Simulation summary

PBE+D3(BJ) run on Sn3GeSe8 in P-3m1 finished: unit-cell edge length a = 7.562 Å, c-axis lattice parameter = 5.969 Å, calculated density = 5.958 g/cm³, ⟨d_NN⟩ = 2.655 Å, mean layer spacing = 5.969 Å